Simulation summary

1. KFe2S2 [I4/mmm]: r2SCAN+rVV10 formation enthalpy -0.82 eV/atom
2. EuO(OH) [R-3m]: r²SCAN formation enthalpy -2.36 eV/atom
3. Cu2IO6 [C2/m]: r²SCAN formation enthalpy -0.35 eV/atom
4. YCo(BO3)2 [R-3]: GGA-PBE formation enthalpy -2.34 eV/atom
5. CdCr5S8 [I-4m2]: r²SCAN formation enthalpy -0.99 eV/atom
6. Tl2BiSbO4 [C2]: r2SCAN+rVV10 formation enthalpy -1.15 eV/atom
7. VMo3O6 [R3]: r²SCAN formation enthalpy -2.01 eV/atom
8. CuBeS2 [P3m1]: r2SCAN+rVV10 formation enthalpy -0.73 eV/atom
9. AgTe2Br [P2_1/c]: r2SCAN+rVV10 formation enthalpy -0.23 eV/atom
10. MnPd3O8 [R-3m]: r²SCAN formation enthalpy -0.79 eV/atom
11. NaCuCdI4 [I-4]: r²SCAN formation enthalpy -0.75 eV/atom
12. CaZnPb [P6_3/mmc]: r²SCAN formation enthalpy -0.45 eV/atom
13. GaPoI [R3m]: r2SCAN+rVV10 formation enthalpy -0.37 eV/atom
14. LaZnI [P-3m1]: r2SCAN+rVV10 formation enthalpy -1.02 eV/atom
15. NiCrO3 [R3c]: r2SCAN+U+rVV10 formation enthalpy -1.69 eV/atom
16. ScH2(BH4) [Pban]: r²SCAN formation enthalpy -0.34 eV/atom
17. NaAs [P2_1/c]: HSEsol formation enthalpy -0.45 eV/atom; vs experiment: NaAs (P212121): formation enthalpy = -96.2 kJ/mol (single crystal, 298.15 K)
18. CsCdTl3 [P4/nmm]: r²SCAN formation enthalpy -0.10 eV/atom
19. Al2CrVO6 [R3]: r2SCAN+U formation enthalpy -2.89 eV/atom
20. ScPtSn [P-62m]: GGA-PBE formation enthalpy -0.99 eV/atom
21. RuVSbO6 [P4_2nm]: r²SCAN formation enthalpy -1.77 eV/atom
22. TlAgI2 [I4/mcm]: HSE formation enthalpy -0.56 eV/atom
23. Ca3ZnMn2N4 [P3m1]: r2SCAN+rVV10 formation enthalpy -0.76 eV/atom
24. Sr2CaWO6 [Fm-3m]: r2SCANh formation enthalpy -2.98 eV/atom
25. Li3TiV3O8 [R-3m]: r2SCAN+U formation enthalpy -2.61 eV/atom
26. CsTiI3 [P6_3/mmc]: r²SCAN formation enthalpy -1.31 eV/atom
27. ordered CdGa0.75Al1.25S4 [R-3m]: r2SCANh formation enthalpy -1.01 eV/atom
28. Mo2CdAs2 [R-3]: r2SCAN+rVV10 formation enthalpy -0.10 eV/atom
29. CoZrF6 [Pmmm]: r2SCAN+U formation enthalpy -3.33 eV/atom
30. YPdAuGe2 [I-4m2]: r²SCAN formation enthalpy -0.67 eV/atom
31. ScCo2B [Fm-3m]: GGA-PBE formation enthalpy -0.02 eV/atom
32. Bi3Ga2Te3Br9 [Cm]: r2SCAN+D4 formation enthalpy -0.71 eV/atom